Calculations on W2RuNi2Si4 in P3m1 with SevenNet-0 (machine-learned potential) (remark: doubtful: it relaxed to a cell whose proportions differ from the given one's by over 8%) yield a min. optical phonon freq. at Γ (imag. as negative) of -41.02 1/cm.
With rVV10, we obtain for ZnPSeS<sub>2</sub> in C2/m, No. 12 a min. optical phonon freq. at Γ (imag. as negative) of 31.14 1/cm.
With EAM (force field), we obtain for Ni<sub>4</sub>Cu<sub>3</sub>Al in I4/mmm, No. 139 (remark: doubtful: it relaxed to a cell whose proportions differ from the given one's by over 8%) a min. optical phonon freq. at Γ (imag. as negative) of 130.6 1/cm.
With MACE-MPA-0 (machine-learned potential), we obtain for Ba<sub>9</sub>Ga<sub>4</sub> in I4/m, No. 87 a min. optical phonon freq. at Γ (imag. as negative) of 26.14 1/cm.
With MACE-MPA-0 (machine-learned potential), we obtain for In<sub>2</sub>GaAsSb<sub>2</sub> in I-4m2, No. 119 a min. optical phonon freq. at Γ (imag. as negative) of 51.08 1/cm.
With PBEsol, we obtain for Ni4Au2Sn7 in C2/m a min. optical phonon freq. at Γ (imag. as negative) of 48.30 1/cm.
With PBEsol, we obtain for BeCd<sub>2</sub>SeTe<sub>2</sub> in Imm2, No. 44 a min. optical phonon freq. at Γ (imag. as negative) of 31.43 1/cm.
With PBEsol, we obtain for Au<sub>2</sub>SnBi in Pmmn, No. 59 a min. optical phonon freq. at Γ (imag. as negative) of 21.12 1/cm.
With LDA, we obtain for SrW<sub>2</sub>O<sub>6</sub> in C2/m, No. 12 a min. optical phonon freq. at Γ (imag. as negative) of 112.2 1/cm.
Calculations on Ge<sub>2</sub>Si<sub>7</sub>C in R3m, No. 160 with PET-OMAD-S (machine-learned potential) yield a min. optical phonon freq. at Γ (imag. as negative) of 56.28 1/cm.
Calculations on HfCu2Al in P63/mmc with PBEsol yield a min. optical phonon freq. at Γ (imag. as negative) of 99.99 1/cm.
Calculations on NiAuSn<sub>6</sub> in C2/m, No. 12 with MACE-MPA-0 (machine-learned potential) yield a min. optical phonon freq. at Γ (imag. as negative) of 31.48 1/cm.
With SevenNet-l3i5 (machine-learned potential), we obtain for La<sub>4</sub>YSe<sub>5</sub> in I4/m, No. 87 a min. optical phonon freq. at Γ (imag. as negative) of 42.81 1/cm.
Calculations on gallium vanadate in C2/m, No. 12 with PBEsol yield a min. optical phonon freq. at Γ (imag. as negative) of 86.46 1/cm.
With PBEsol, we obtain for MgPt<sub>3</sub>Ga<sub>3</sub> in R-3, No. 148 a min. optical phonon freq. at Γ (imag. as negative) of 57.48 1/cm.
Calculations on YPtSn in P-62m, No. 189 with PBEsol yield a min. optical phonon freq. at Γ (imag. as negative) of 79.82 1/cm.
Calculations on Sr<sub>2</sub>Pt<sub>2</sub>Al<sub>3</sub> in C2/m, No. 12 with MACE-MPA-0 (machine-learned potential) yield a min. optical phonon freq. at Γ (imag. as negative) of 66.13 1/cm.
Calculations on Cr<sub>2</sub>Al<sub>3</sub> in P4<sub>1</sub>32, No. 213 with SevenNet-0 (machine-learned potential) yield a min. optical phonon freq. at Γ (imag. as negative) of -125.1 1/cm.
Calculations on La<sub>3</sub>Au<sub>2</sub>Si<sub>4</sub> in C2/m, No. 12 with PBEsol yield a min. optical phonon freq. at Γ (imag. as negative) of 59.69 1/cm.
With MACE-MPA-0 (machine-learned potential), we obtain for Ga2SiS in I-42d a min. optical phonon freq. at Γ (imag. as negative) of 54.99 1/cm.
Calculations on Pd<sub>8</sub>AuSn<sub>2</sub> in C2/m, No. 12 with PET-OMAD-S (machine-learned potential) yield a min. optical phonon freq. at Γ (imag. as negative) of 74.84 1/cm.
Calculations on Li<sub>2</sub>PtBr<sub>6</sub> in P-31m, No. 162 with MACE-MPA-0+D3(BJ) (machine-learned potential) yield a min. optical phonon freq. at Γ (imag. as negative) of 57.40 1/cm.
Calculations on SrMgAl<sub>4</sub> in P6/mmm, No. 191 with PET-OMat-S (machine-learned potential) yield a min. optical phonon freq. at Γ (imag. as negative) of 86.60 1/cm.
Calculations on SnZrO<sub>3</sub> in R-3, No. 148 with rVV10 yield a min. optical phonon freq. at Γ (imag. as negative) of 90.08 1/cm.
With PET-OMat-S (machine-learned potential), we obtain for HfTiMoNi in P4mm, No. 99 a min. optical phonon freq. at Γ (imag. as negative) of 95.28 1/cm.
With SevenNet-l3i5 (machine-learned potential), we obtain for YSc<sub>4</sub>Ir<sub>5</sub> in P4/mmm, No. 123 a min. optical phonon freq. at Γ (imag. as negative) of 42.26 1/cm.
With rVV10, we obtain for Hf2TiSe6 in P-31m a min. optical phonon freq. at Γ (imag. as negative) of 52.34 1/cm.
Calculations on Nb<sub>2</sub>RhS<sub>6</sub> in C2/m, No. 12 with rVV10 yield a min. optical phonon freq. at Γ (imag. as negative) of 82.24 1/cm.
Calculations on Pt<sub>5</sub>Cu<sub>6</sub>Zn in Immm, No. 71 with PBEsol yield a min. optical phonon freq. at Γ (imag. as negative) of 75.69 1/cm.
With PET-MAD-S 1.6 (machine-learned potential), we obtain for Mg<sub>2</sub>Zr<sub>2</sub>Ti in I4/mmm, No. 139 a min. optical phonon freq. at Γ (imag. as negative) of 91.44 1/cm.
Calculations on HfTiNbN<sub>3</sub> in P3m1, No. 156 with SevenNet-0 (machine-learned potential) yield a min. optical phonon freq. at Γ (imag. as negative) of 96.28 1/cm.
With EAM (force field), we obtain for Ta2Pt4Ni3 in C2/m a min. optical phonon freq. at Γ (imag. as negative) of 59.54 1/cm.